With r2SCAN, we obtain for the (Ti_Hf–Ba_Hf) defect complex in baddeleyite-type hafnium oxide (lowest-energy configuration for each charge state) (remark: not checked against measurements) a lowest principal value of the elastic dipole tensor for q = -2, EF = E_VBM (positive = expansive) of 14.2 eV, a P2 (principal elastic dipole components ordered P1 ≤ P2 ≤ P3, positive = expansive), q = -2, EF = E_VBM of 19.4 eV and a maximum eigenvalue of the elastic dipole tensor Pij for q = -2 and EF = E_VBM (positive = expansive) of 37.8 eV.
Calculations on the (K_i–C_Si) defect complex in α-quartz silica (lowest-energy configuration for each charge state) with DD-r2SCAN (remark: the supercell may bias an open shell's anisotropy; not checked against measurements) yield an algebraically smallest eigenvalue of Pij, the elastic dipole tensor, in the 0 charge state (positive if the crystal expands) of -4.3 eV, an intermediate eigenvalue of the elastic dipole tensor in charge state 0 (positive for lattice expansion) of 7.0 eV and a P1 in the 0 charge state (elastic dipole principal values ordered P1 ≥ P2 ≥ P3, positive for dilatation of the crystal) of 17.1 eV.